| crystal | space group | case | functional | remark | result |
|---|---|---|---|---|---|
| TiN | Fm-3m | randomly placed Ti vacancies, 12.0 per 100 lattice sites, or 24% of the Ti sites, atoms at rest, averaged over directions | LDA + Kubo-Greenwood on PBEsol geometries | not checked against measurements; the cells have too few levels near the Fermi level for a sure extrapolation; the true value may be far higher, owing to localization | ρ0 874 μΩ·cm; concentration-normalised residual resistivity of the defects 73 μΩ cm per % of sites |
| cubic Mo (molybdenum) | No. 229 | random distribution of Si on the Mo sublattice, 3.0 defects per 100 lattice sites, static lattice, directionally averaged | r²SCAN + Kubo-Greenwood on PBEsol geometries | not checked against measurements | ρ0 20.2 μΩ·cm; concentration-normalised residual resistivity of the defects 6.7 μΩ cm per % of sites |
| tetragonal WSi₂ (tungsten disilicide) | No. 139 | random distribution of P on the Si sublattice, mean over directions with stationary atoms, defect-to-lattice-site ratio 5.8:100, or 9% of the silicon positions | r²SCAN + Kubo-Greenwood on PBEsol geometries | not checked against measurements; over 15% unsure, as the sampled cells differ; the extrapolation to zero broadening is over 20% unsure; the host has few or slow carriers, so it may be off severalfold | ρ0 29.0 μΩ·cm; concentration-normalised residual resistivity of the defects 5.0 μΩ cm per % of sites |
| NiSi2 | Fm-3m | randomly placed Si atoms on Ni sites, 5.8 per 100 lattice sites, or 17% of the Ni sites, atoms at rest, averaged over directions | LDA + Kubo-Greenwood on PBEsol geometries | not checked against measurements; a cell changed shape, which a film might not allow | ρ0 70.8 μΩ·cm; concentration-normalised residual resistivity of the defects 12 μΩ cm per % of sites |
| cubic Mo₃Al | No. 223 | random distribution of Mo on the Al sublattice, mean over directions with stationary atoms, defect-to-lattice-site ratio 3.1:100, or 12% of the aluminum positions | PBEsol + Kubo-Greenwood | not checked against measurements | ρ0 87.0 μΩ·cm; concentration-normalised residual resistivity of the defects 28 μΩ cm per % of sites |
| orthorhombic ZrSi (zirconium monosilicide) | No. 63 | random vacancies on the Si sublattice, mean over directions with stationary atoms, defect-to-lattice-site ratio 6.2:100, or 12% of the silicon positions | LDA + Kubo-Greenwood on PBEsol geometries | not checked against measurements | ρ0 149 μΩ·cm; concentration-normalised residual resistivity of the defects 24 μΩ cm per % of sites |
| amorphous-phase Ir₆₅C₃₅ | - | rapidly cooled from the melt, vibrations excluded | PBEsol + Kubo-Greenwood | the same calculation in r2SCAN missed its lab check on glasses; some light atoms bonded to each other; a learned potential made the glass | ρ_res 161 μΩ·cm |
| cubic RuAl (ruthenium aluminide) | No. 221 | nitrogen atoms inserted at random interstitial positions, 6.1 defects per 100 lattice sites, static lattice, directionally averaged | LDA + Kubo-Greenwood on PBEsol geometries | not checked against measurements | ρ0 28.6 μΩ·cm; concentration-normalised residual resistivity of the defects 4.7 μΩ cm per % of sites |
| orthorhombic Ni₂Si (dinickel silicide) | No. 62 | random distribution of Ni on the Si sublattice, mean over directions with stationary atoms, defect-to-lattice-site ratio 6.2:100, or 19% of the silicon positions | LDA + Kubo-Greenwood on PBEsol geometries | not checked against measurements | ρ0 78.0 μΩ·cm; concentration-normalised residual resistivity of the defects 12 μΩ cm per % of sites |
| cubic Mo₃Si (trimolybdenum silicide) | No. 223 | random vacancies on the Mo sublattice, mean over directions with stationary atoms, defect-to-lattice-site ratio 12.0:100, or 16% of the molybdenum positions | LDA + Kubo-Greenwood on PBEsol geometries | not checked against measurements | ρ0 131 μΩ·cm; concentration-normalised residual resistivity of the defects 11 μΩ cm per % of sites |
| Ta2N | P-3m1 | randomly placed N vacancies, 3.0 per 100 lattice sites, or 9% of the N sites, atoms at rest, averaged over directions | PBEsol + Kubo-Greenwood | not checked against measurements; over 15% unsure, as the sampled cells differ | ρ0 49.7 μΩ·cm; concentration-normalised residual resistivity of the defects 16 μΩ cm per % of sites |
| cubic Al₃Lu | No. 221 | random vacancies on the Lu sublattice, mean over directions with stationary atoms, defect-to-lattice-site ratio 5.8:100, or 23% of the lutetium positions | r²SCAN + Kubo-Greenwood on PBEsol geometries | not checked against measurements | ρ0 52.2 μΩ·cm; concentration-normalised residual resistivity of the defects 9.0 μΩ cm per % of sites |